Simulation summary

formula & space group & system & functional & remark & surface energy [J/m2] \\
\hline
CsF$_2$ & I4/mmm, No. 139 & (001) surface, d$_{slab}$ = 7.1 Å & SevenNet-l3i5 (machine-learned potential) & - & 0.18 \\
In$_3$BiS$_6$ & P2$_1$/m, No. 11 & (010) surface, d$_{slab}$ = 7.7 Å & HSE & doubtful: it includes the strain energy of another functional's geometry & 0.34 \\
AlPt$_2$Mg & P4/mmm, No. 123 & (110) surface, d$_{slab}$ = 6.1 Å & HSE & doubtful: it includes the strain energy of another functional's geometry & 1.59 \\
GaIn$_4$P$_5$ & I$\bar{4}$, No. 82 & (100) surface, d$_{slab}$ = 18.3 Å & optPBE-vdW & doubtful: it includes the strain energy of another functional's geometry & 0.92 \\